DFT results

DD-PBE0 on HSE06 geometries predicts that the Ge–Hf complex (Ge_Al–Hf_Al) in AlN (charge +1, spin 1/2, about C1 symmetry, nucleus: N with 2 Al at 1.87 to 1.88 Å, 1 Ge at 1.94 Å and 1 Hf at 2.05 Å, 1.94 Å from the atom with the most spin) (remark: this charge is never the stable one; the sign means little, as η is near 1) has an e²Qq/h (¹⁴N) of 1.72 MHz.